Simulation summary

We ran r2SCAN+D3(BJ) on rhombohedral MgIn2SiO6 (R-3, No. 148) and found that its static dielectric constant κ is 23.5. When orthorhombic MgZn3S3Te (Amm2, No. 38) is calculated with r²SCAN, the static dielectric constant κ is 8.7. We ran r²SCAN on cubic copper(I) tetracyanoborate (CuBC4N4) (P-43m, No. 215) and found that its static dielectric constant κ is 3.3. We ran GGA-PBEsol on tetragonal beryllium magnesium zinc sulfide BeMgZn2S4 (P-42m, No. 111) and found that its static dielectric constant κ is 8.2.